{"compound": "Al2NiCo", "space_group": "Cm", "system": "on the lattice of PtNiAl2", "method": "rev-vdW-DF2", "magnetic moment [μB per atom]": 0.1}
{"compound": "Ir3Fe", "space_group": "P4/mmm", "method": "LDA+SOC", "magnetic moment [μB per atom]": 0.0}
{"compound": "MnTa3S8", "space_group": "R-3m", "method": "rVV10", "magnetic moment [μB per atom]": 0.2}
{"compound": "LiFeBa2", "space_group": "R3m", "method": "DFT (r2SCAN)", "remark": "not the ground state", "magnetic moment [μB per atom]": 0.7}
{"compound": "Ag5Ti", "space_group": "P4/mmm", "system": "on the lattice of ZrAg5", "method": "SCAN", "magnetic moment [μB per atom]": 0.2}
{"compound": "Mo3Co", "space_group": "Pm-3n", "method": "HSE12s", "magnetic moment [μB per atom]": 0.8}
{"compound": "Cu2AuNi", "space_group": "R3m", "method": "DFT-PBEsol", "magnetic moment [μB per atom]": 0.0}
{"compound": "Zn3MnTe4", "space_group": "P-42m", "system": "+1.6% biaxial strain in the (110) plane, other dimensions held", "method": "DFT (r2SCAN)", "magnetic moment [μB per atom]": 0.0}